Calculated properties

Si on S's site in free-standing monolayer 2H-MoS2 by rev-vdW-DF2 (remark: a lower bound, as the guest's own compounds aren't counted; not checked against measurements) -> formation energy when neutral (Mo-rich, with Si from diamond-structure Si) 2.21 eV, formation energy when neutral (S-rich, with Si from diamond-structure Si) 3.55 eV
Co_W in free-standing monolayer 2H-WS2 by rev-vdW-DF2 (remark: not checked against measurements) -> formation energy when neutral (from hcp Co and bcc W) 3.94 eV
Cu_W in free-standing monolayer 2H-WSe2 by r2SCAN+rVV10 (remark: a lower bound, as the guest's own compounds aren't counted; not checked against measurements) -> formation energy when neutral (W-rich, with Cu from fcc Cu) 4.59 eV, formation energy when neutral (Se-rich, with Cu from fcc Cu) 2.96 eV